First-principles data

At the r2SCAN shifted to the HSE06 gap level, Ta4Y10O25 (Pm) shows a refractive index at 589 nm for light polarized at 34° to a of 2.04, a n (E ∥ b, λ = 589 nm) of 2.05 and a n at 589 nm along the indicatrix axis 37° from the crystallographic c axis of 2.06.
At the r2SCAN+rVV10 shifted to the HSE06 gap level, Na3TbAc2S6 (C2/m) shows a n at 589 nm along the indicatrix axis 37° from the crystallographic c axis of 2.20, a n (E ∥ b, λ = 589 nm) of 2.32 and a refractive index at 589 nm for light polarized at 47° to a of 2.32.
At the r2SCAN+rVV10 shifted to the HSE06 gap level, InSb3Te6 (P21/m) shows a refractive index at 589 nm for light polarized at 12° to a of 5.09, a n at 589 nm along the indicatrix axis 39° from the crystallographic c axis of 4.76 and a n (E ∥ b, λ = 589 nm) of 5.54.
At the r2SCAN shifted to the HSE06 gap + SOC level, Bi2PdBa3 (Pnma) shows a refractive index n_a at 589 nm of 3.46, a n (E ∥ b, λ = 589 nm) of 3.69 and a refractive index n_c at 589 nm of 3.53.
At the r2SCAN+rVV10 shifted to the HSE06 gap level, CrCsP2SeS6 (C2) shows a RI (λ = 589 nm, ⊥ ab plane) of 2.21, a n (E ∥ b, λ = 589 nm) of 2.43 and a refractive index n_a at 589 nm of 2.49.
At the r2SCAN+rVV10 shifted to the HSE06 gap level, InNa3Cl6 (P-31c) shows an ordinary refractive index at 589 nm of 1.68 and a refractive index n_c at 589 nm of 1.69.
At the r2SCAN+rVV10 shifted to the HSE06 gap level, Ga6GeTe10 (C2) shows a refractive index at 589 nm for light polarized at 39° to a of 3.71, a n at 589 nm along the indicatrix axis 39° from the crystallographic c axis of 3.79 and a n (E ∥ b, λ = 589 nm) of 3.81.
At the r2SCAN+U shifted to the HSE06 gap level, UAgLi2Cl8 (P-1) shows a refractive index for 589 nm light polarised at an angle of 35° to the b-axis of 1.81, a refractive index at 589 nm for light polarized at 45° to a of 1.85 and a n at 589 nm along the indicatrix axis 4° from the crystallographic c axis of 2.17.
According to r2SCAN+rVV10 shifted to the HSE06 gap, TiBrCl3 (Pmn21) has a refractive index n_a at 589 nm of 1.92, a n (E ∥ b, λ = 589 nm) of 2.01 and a refractive index n_c at 589 nm of 1.93.
At the r2SCAN shifted to the HSE06 gap level, CrCoS3 (P21/m) shows a n at 589 nm along the indicatrix axis 13° from the crystallographic c axis of 4.01, a refractive index at 589 nm for light polarized at 26° to a of 4.78 and a n (E ∥ b, λ = 589 nm) of 4.99.
According to r2SCAN shifted to the HSE06 gap, Cs2Ti(IO3)6 (R-3) has an ordinary refractive index at 589 nm of 2.03 and a refractive index n_c at 589 nm of 2.09.
According to r2SCAN+rVV10 shifted to the HSE06 gap, C6H6N2O (P21/c) has a refractive index at 589 nm for light polarized at 46° to a of 1.62, a n (E ∥ b, λ = 589 nm) of 1.80 and a n at 589 nm along the indicatrix axis 35° from the crystallographic c axis of 1.91.